Q: What does unimolecular rate theory on ωB97M-V//PBE0-D3(BJ) give for gaseous NCCHO (10 Pa in 100 Pa N2) (remark: this method missed its lab check on main-group rates; faster routes may be missing)?
A: The log10 of the summed rate of all one-step unimolecular decomposition pathways in s⁻¹ at 100 °C is -24.1, the log10 of the summed rate of all one-step unimolecular decomposition pathways in s⁻¹ at 200 °C is -16.4, the log10 of the summed rate of all one-step unimolecular decomposition pathways in s⁻¹ at 300 °C is -11.4, the log10 of the summed rate of all one-step unimolecular decomposition pathways in s⁻¹ at 400 °C is -7.9 and the T_dec (total one-step unimolecular decomposition rate = 0.01 s⁻¹) is 700 °C.